Within DFT (r2SCAN), the (100) surface of TaMo10 [C2/m] (11.2 Å film) is found to have a D(E) averaged from about 0.2 eV below to about 0.2 eV above EF of 0.721 states/eV per atom.
RhPt8Pd2(1 0 0) surface [#12] (d_slab = 13.6 Å) was studied in DFT (r2SCAN), where its D(E) averaged from about 0.2 eV below to about 0.2 eV above EF equals 1.707 states/eV per atom.
A neutral Ga vacancy (VGa) in Mn6FeGaN2 [#225] (40-atom supercell, referenced to the pure elements) was studied in DFT (r2SCAN), where its E_form equals 2.61 eV.
The (10-10) surface of Sc4Rh2CoPd [R-3m] (3.9 Å film) was studied in HISS (remark: doubtful: it includes the strain energy of another functional's geometry), where its specific surface energy equals 1.83 J/m2.
Within DFT (r2SCAN), neutral Cu on the Tl site (CuTl) in CuTl2PbN6O12 [#69] (cell size N_atoms = 44) is found to have a net magnetic moment of the simulation cell (spin only) of 2 Bohr magnetons and a maximum local spin moment of 0.526 Bohr magnetons.
Within DFT (r2SCAN), La2Pd4GaAs3 [P-4m2] is found to have a lattice parameter along the a axis of 4.351 angstrom and a c of 10.31 angstrom.
Within DFT (PBEsol), neutral S on the Cu site (SCu) (3-fold site) in NaCu4S4 [#164] (36-atom supercell, referenced to the pure elements) is found to have an E_form of 1.93 eV.
Nb substituting for Ti in TiMnTe4 [P-3m1] (1 in 4) was studied in rVV10 (remark: doubtful), where its net magnetic moment of the simulation cell (spin only) equals 10.9 Bohr magnetons.
Ti2SnN [#194] was studied in AM05, where its D(E) averaged from about 0.4 eV below to about 0.4 eV above EF equals 0.660 states/eV per atom.
Within DFT (PBEsol), Zr5CN4(0 1 0) surface [#71] (d_slab = 6.9 Å) is found to have a work function φ of 2.60 eV.
Cr2SbTe6 [#162] was studied in DFT (r2SCAN) (remark: not the ground state), where its incompressibility equals 34 GPa.
Within hybrid DFT (HSE06), a neutral Ge vacancy (VGe) in AgAlGeS4 [#82] (35-atom supercell, referenced to the pure elements) (remark: doubtful: it includes the strain energy of another functional's geometry) is found to have an E_form of 3.27 eV.
Within TASK, Mg3Rh2Cu(1 0 1) surface [#123] (d_slab = 11.9 Å) is found to have a work function φ of 3.08 eV.
Within DFT (PBEsol), MoMn2Al [#123] is found to have an E_form of -0.15 eV/atom.
Ag substituting for Rh in Sc4RhNi2Zn [R-3m] (1 in 4) was studied in r2SCAN+rVV10, where its substitution energy equals 1.86 eV.
Within DFT (PBEsol), a Cu substitutional on Fe (CuFe) in FeIn2O4 [#141] (1 out of 4) is found to have a substitution energy of 0.19 eV.
Within HISS, ZnIn2SnO6 [#146] is found to have a calculated largest spacing between adjacent energy levels near the Fermi level of 4.008 eV and a calculated gap between the highest occupied and lowest unoccupied levels of 4.008 eV.
The (110) surface of ScIrCoSn [F-43m] (4.4 Å film) was studied in hybrid DFT (HSE06) (remark: doubtful), where its D(E) averaged from about 0.2 eV below to about 0.2 eV above EF equals 0.276 states/eV per atom.
The (11-20) surface of MgTiN2 [R-3m] (7.5 Å film) was studied in hybrid DFT (HSE06), where its calculated energy gap equals 1.61 eV.
Within rigid-ion Morse (force field), TiGeO4(0 0 1) surface [#14] (d_slab = 7.4 Å) is found to have a specific surface energy of 1.92 J/m2.
Within PET-OMat-S (machine-learned potential), Co3RuCu2Al6 [#107] is found to have a polycrystalline shear modulus in the Voigt-Reuss-Hill approximation of 76.22 GPa, a Hill Young's modulus EH of 195.9 GPa, a frequency of the highest optical mode at Γ in the computed cell of 371.3 cm^-1, an enthalpy of mixing ΔH_mix from the P4/mmm end members Ru2CuAl3 and Co2CuAl3 of 7.423 meV/atom, a Poisson's ratio (Hill) of 0.285 and a longitudinal sound velocity vl (polycrystalline) of 6.366 km/s.
Within r2SCAN+rVV10, a C substitutional on B (CB) in Mn2Co21B6 [#225] (1 out of 6) is found to have a D(E) averaged from about 0.4 eV below to about 0.4 eV above EF of 0.904 states/eV per atom, a spin polarization P close to the Fermi level of -53.65 %, a net magnetic moment of the simulation cell (spin only) of 36.72 Bohr magnetons and a maximum local spin moment of 3.590 Bohr magnetons.
Within DFT (LDA), the (100) surface of In3Al2Sb5 [I-4m2] (9.0 Å film) (remark: doubtful: it includes the strain energy of another functional's geometry) is found to have a specific surface energy of 0.58 J/m2.
P substituting for O (site 6 of 6) in Sr4Hf3ZrO12 [P-1] (1 in 24) was studied in MACE-MPA-0 (machine-learned potential), where its substitution energy equals 7.35 eV.